DFT results

Task: estimate the r2SCAN result for orthorhombic Bi$_{2}$GaIn$_{8}$(001) [Immm, No. 71] (8.1-Å-thick slab).
Answer: work function 4.21 eV

Q: What does r2SCAN give for the (001) surface of Nb2WMo8 [C2/m] (6.8 Å film)?
A: The work function is 3.63 eV.

Task: estimate the WC result for the (110) surface of In8Sn3 [C2/m] (8.7 Å film).
Answer: work function 3.78 eV

Q: What does PBEsol give for a two-dimensional crystal of PtTe$_{6}$V$_{2}$?
A: The work function is 4.87 eV.

Task: estimate the PBEsol result for a (100) surface slab of MoNiRu$_{2}$ (film thickness ca. 8 Å, Miller–Bravais indices {11-20} in the hexagonal parent, Cu substitution at the outermost Ni positions).
Answer: work function 4.46 eV

Q: What does HISS give for orthorhombic Au$_{5}$Ca$_{6}$Pd(010) [Cmmm, No. 65] (22.6-Å-thick slab)?
A: The work function is 2.93 eV.

Q: What does PBEsol give for tetragonal As$_{2}$BaIrRu(100) [I$\bar{4}$m2, No. 119] (8.2-Å-thick slab)?
A: The work function is 3.94 eV.

Task: estimate the HSE06 result for trigonal InNi$_{2}$PdSb(11$\bar{2}$0) [P3m1, No. 156] (4.2-Å-thick slab).
Answer: work function 4.44 eV

Task: estimate the BEEF-vdW result for tetragonal GdPt$_{2}$Si$_{2}$(100) [P4/nmm, No. 129] (4.2-Å-thick slab).
Answer: work function 4.47 eV

Task: estimate the PBEsol result for orthorhombic Co$_{5}$GaMn$_{6}$(010) [Cmmm, No. 65] (12.0-Å-thick slab).
Answer: work function 4.77 eV

Q: What does optPBE-vdW give for the (100) surface of PtZn3 [I4/mmm] (9.5 Å film)?
A: The work function is 4.66 eV.

Q: What does HSE06+D3(BJ) give for a two-dimensional crystal of monoclinic S$_{2}$SnTe$_{2}$Zr [Pm, No. 6] (1 ML) (remark: doubtful)?
A: The work function is 5.58 eV.

Q: What does vdW-DF2 give for a (100) film of Ta4Mo (about 11 Å thick ({210} on the underlying cubic axes), with Zr for the outermost Ta)?
A: The work function is 3.91 eV.

Q: What does HSE06 give for monoclinic Cu$_{4}$Pt$_{3}$(001) [C2/m, No. 12] (12.2-Å-thick slab)?
A: The work function is 4.70 eV.

Q: What does BEEF-vdW give for Zn substituting for Sb in a sheet of SbBO3 (1 in 6) (remark: doubtful)?
A: The work function is 6.37 eV.

Task: estimate the HISS result for a (010) film of Ca2AlSi (about 11 Å thick (on the ordered crystal's own axes), with Zr for the outermost Ca).
Answer: work function 4.14 eV